{"compound": "Be2Zn3SSe4", "space_group": "R3m", "method": "HSE", "theoretical E_g (direct) [eV]": 3.070}
{"compound": "monoclinic ZnN6 (zinc nitride)", "space_group": "P2_1/c", "system": "+0.75% [010] uniaxial strain", "method": "rVV10", "softest optical mode frequency at q = 0 (negative if unstable) [1/cm]": 30.41}
{"compound": "tetragonal ordered Sn0.125Si0.875", "space_group": "P-4m2", "system": "under biaxial strain of -0.5% in the (001) plane", "method": "TPSS", "energy relative to the unstrained structure [meV per atom]": 0.556, "⟨σ_∥⟩ (tension positive) [GPa]": -0.766}
{"compound": "Ir2Al2Ge", "space_group": "P-3m1", "method": "MACE-MPA-0 (machine-learned potential)", "remark": "without LO-TO splitting", "highest phonon wavenumber at q = 0 (without LO–TO splitting) [1/cm]": 294}
{"compound": "tetragonal intermetallic Ta3Nb4", "space_group": "I4/mmm", "method": "HSE", "formation energy from the elements [eV per atom]": 0.00}
{"compound": "orthorhombic intermetallic CuIrNi2Al4", "space_group": "Pmm2", "method": "r²SCAN", "calculated density [g/cm3]": 7.987, "average distance from each atom to its closest neighbor [angstrom]": 2.489, "unit-cell parameter a [angstrom]": 2.920, "b-axis length [angstrom]": 4.141, "c [angstrom]": 8.272, "average distance from the Cu site to its 14 nearest neighbors [angstrom]": 2.716}
{"compound": "tetragonal CaCu2Ge2 (calcium copper germanide)", "space_group": "I4/mmm", "method": "LAK", "electronic density of states near the Fermi level (within about 0.2 eV) [states/eV per atom]": 0.307}
{"compound": "tetragonal intermetallic AgIr2Cu", "space_group": "P4/mmm", "method": "PET-OMat-S (machine-learned potential)", "average volume per atom [Å3/atom]": 14.7}
{"compound": "tetragonal MgBe2ZnS4 (magnesium beryllium zinc sulfide)", "space_group": "P-42m", "system": "+2% biaxial strain in (001), no Poisson relaxation", "method": "evGW0@r2SCAN", "theoretical energy band gap [eV]": 4.99}
{"compound": "monoclinic SrCaSc2P2O2", "space_group": "Pm", "method": "r²SCAN", "average volume per atom [Å3/atom]": 22.6}
{"compound": "orthorhombic V2MoO8 (vanadium molybdenum oxide)", "space_group": "Cmm2", "system": "-0.75% [010] uniaxial strain", "method": "GGA-PBEsol", "theoretical energy band gap [eV]": 0.85}
{"compound": "monoclinic At2I", "space_group": "C2", "method": "LDA", "softest optical mode frequency at q = 0 (negative if unstable) [1/cm]": 15.22}